optB86b-vdW predicts that monoclinic SiSeS [P2_1/c, monoclinic] has a magnetization M of 0.00 μB/atom.
r2SCAN+rVV10 predicts that hexagonal La2Ni2I [P6_3/mmc, hexagonal] has a magnetization M of 0.00 μB/atom.
r2SCANh predicts that orthorhombic magnesium germanium nitride [Pna2_1, orthorhombic] has a magnetization M of 0.00 μB/atom.
optB86b-vdW gives stannite Cu2CdSiTe4 a magnetization M of 0.00 μB/atom.
r2SCAN predicts that hexagonal CrCoAs [P-62m, hexagonal] has a magnetization M of 1.42 μB/atom.
r2SCAN+rVV10 gives InSbSe [P21/m] a magnetization M of 0.00 μB/atom.
HSE06 predicts that delafossite AgScO2 [R-3m] has a magnetization M of 0.00 μB/atom.
r2SCAN gives rhombohedral Hf12TiN7 [R-3, rhombohedral] a magnetization M of 0.00 μB/atom.
r2SCAN+rVV10 predicts that monoclinic PbHg2I6 [C2/c, monoclinic] has a magnetization M of 0.00 μB/atom.
r2SCAN gives monoclinic Zr2CuGa3 [Cm, monoclinic] a magnetization M of 0.00 μB/atom.
r2SCAN+rVV10 gives orthorhombic BaSm2Se4 [Pnma, orthorhombic] (remark: 4f moments left out) a magnetization M of 0.00 μB/atom.
r2SCAN predicts that orthorhombic Sr2Ag5Sn3 [Ibam, orthorhombic] has a magnetization M of 0.00 μB/atom.